compound & space group & case & method & remark & ¹³C isotropic hyperfine parameter a$_{iso}$ [MHz] & b(¹³C) (where A∥ = a + 2b) [MHz] & N↑ − N↓ in the atom's Voronoi cell [electrons] \\
\hline
4H-SiC & - & defect pair of interstitial O and a substitutional Mg impurity at the Si site, 4H polytype, charge +1, spin 1/2, on the quasi-cubic site of Si, about C1 symmetry, nucleus: C with 3 Si at 1.82 to 1.83 Å and 1 Mg at 2.02 Å, 3.52 Å from the atom with the most spin & PBEsol on HSE06 geometries & - & 6.22 & 10.4 & 0.105 \\
cubic diamond (C) & - & defect pair of a substitutional O dopant and a substitutional N dopant, charge 0, spin 1/2, about Cs symmetry, nucleus: C with 4 C at 1.49 to 1.55 Å, 1.49 Å from the atom with the most spin & DD-PBE0 on HSE06 geometries & - & -20.9 & 0.95 & -0.005 \\
h-BN & P6$_3$/mmc, #194 & defect pair of a substitutional Mg impurity at the B site and a substitutional C impurity at the B site, at the measured lattice, charge -1, spin 1/2, about C1 symmetry, nucleus: C with 3 N at 1.33 to 1.43 Å, part of the defect and with the most spin & DD-PBE0 on HSE06 geometries & this charge is never the stable one & 87.7 & 56.7 & 0.462 \\